First-principles data

rhombohedral CaBi2Te4 in R-3m, #166 / rev-vdW-DF2 / enthalpy of formation: -0.62 eV/atom
SrOsO3 in Pnma / r2SCAN / calculated density: 8.78 g/cc / ΔE vs. competing phases: 70 meV atom⁻¹ / atomization energy per atom: 5.62 eV/atom / density of states at the Fermi level: 0.22 per eV per atom
tetragonal Cu2MgSiTe4 in I-42m, #121 / r2SCAN+rVV10 / enthalpy of formation: -0.32 eV/atom
orthorhombic MnCoB3 in Cmcm, #63 / time-dependent r2SCAN / TDDFT principal electron energy-loss peak position: 25.3 eV
Mg3Ga in Pm-3m / r2SCAN / average volume per atom: 20.1 Å³/atom
tetragonal Nb2OsB2 in P4/mnc, #128 / r2SCAN / calculated density: 11.06 g/cc / ΔE vs. competing phases: 24 meV atom⁻¹ / atomization energy per atom: 7.34 eV/atom / density of states at the Fermi level: 0.45 per eV per atom
Y4Ir3Ge in Pmm2 / r2SCAN / calculated band gap: 0.00 eV
Ni9O10 in P-1 / r2SCAN with the gap of HSE06, with independent particles / film extinction coefficient at 365 nm: 0.64 / n (film, λ = 365 nm): 3.02
Cu2InBSe4 in I-4 / r2SCAN / calculated density: 5.73 g/cc / ΔE vs. competing phases: 51 meV atom⁻¹ / atomization energy per atom: 3.66 eV/atom
rhombohedral zinc cyanamide in R-3m, #166 / r2SCAN / magnetization M: 0.00 μB per atom
tetragonal Tc2Al in I4/mmm, #139 / phonons alone in r2SCAN, at 300 K / electronic mean free path ℓ at T = 300 K: 9.7 nm / r2SCAN electron-phonon resistivity at 300 K, SOC-corrected where applicable: 14.26 μΩ cm
hexagonal Ti2ZnN in P63/mmc, #194 / the RPA on formation and cohesion (on r2SCAN's orbitals) (remark: from hcp Ti) / ΔEf^RPA: -1.03 eV/atom
tetragonal SrPd2Zn2(114) surface in I4/mmm, #139 / r2SCAN / vacuum work function: 3.55 eV
orthorhombic La2Ni2Ag in Cmmm, #65 / r2SCAN / superconducting gap variation across the Fermi surface (r2SCAN, SOC-corrected where applicable): 48 % / defect-free London length λL calculated with r2SCAN, including the spin-orbit correction if any: 62 nm / intrinsic coherence length ξ0 (r²SCAN, SOC-corrected where applicable): 233 nm / λep⟨(ħω)²⟩ in r²SCAN, including any correction for spin–orbit coupling: 71 meV² / logarithmic average phonon frequency ω_log: 9.2 meV
Y2Ge in Cmcm, spin-orbit: if heavy / r2SCAN with the coupling to phonons / r2SCAN electronic specific heat coefficient γ, including any spin-orbit correction: 2.01 mJ/(mol K²)
monoclinic YVO2(SeO3)2 in P21/c, #14 / r2SCAN / B0: 32 GPa
alpha-titanium(20-23) surface in P63/mmc, #194 / r2SCAN / vacuum work function: 3.69 eV [experiment: Ti (P63/mmc): work function 4.33 eV (approximate)]
cubic Mg3HgTe4 in P-43m, #215 / r2SCAN+rVV10, for one domain at 0 K / absolute c-axis piezoelectric strain coefficient d33: 0.0 pC/N
Ba2NiTeO6 in R-3m / Meep, on r2SCAN with the gap of HSE06 / dense-line contrast of the mask: 99.9 % / mask ΔBF between two pitches: 20.7 nm
NiAsO3 in P-31m, temperature: 300, mass of: O, mass: 300.0 / Boltzmann equation in r2SCAN+U, with O's mass set to 300 (remark: without scattering by spins) / r2SCAN+U Boltzmann-transport lattice thermal conductivity κ_lat at 300 K, averaged over x, y and z, with the mass of one element artificially changed: 6.20 W/mK / lattice thermal conductivity along the most conductive direction at 300 K from the Boltzmann transport equation (r2SCAN+U, atomic mass of one element changed): 7.04 W/mK / lattice thermal conductivity along the least conductive direction at 300 K (BTE, r2SCAN+U, atomic mass of one element modified): 4.53 W/mK / max/min anisotropy of κ_lat at 300 K from the r2SCAN+U phonon BTE with mass substitution on one element: 1.55 / r2SCAN+U BTE mean phonon thermal conductivity κph at 300 K with no isotope disorder and the mass of one element substituted: 6.23 W/mK / a-axis lattice thermal conductivity at 300 K (BTE, r2SCAN+U, atomic mass of one element modified): 7.04 W/mK
monoclinic Pr2(CN2)3 in C2/m, #12 / r2SCAN / e-ph coupling parameter for 0.1 excess electrons per atom using the r²SCAN functional: 0.81 / logarithmic moment ω_log of the r2SCAN Eliashberg spectral function at a doping level of 0.1 e⁻/atom: 13.1 meV / superconducting Tc from an anisotropic r2SCAN calculation with 0.1 extra electrons/atom: 7.1 K / r2SCAN superconducting transition temperature at a doping of 0.1 electrons per atom: 6.6 K
ZnMoO4 in P2/c / BSE on r2SCAN / linear dichroism at the O 1s absorption edge: 4.22 Mb / E_CBM − E_peak for the first O K-edge XANES peak (BSE): 1.5 eV
orthorhombic bismuth(III) selenide(301) surface / r2SCAN+rVV10 / surface formation energy: 0.32 J m⁻²
monoclinic CaAlSiO4F in C2/c, #15 / r2SCANh / calculated band gap: 7.14 eV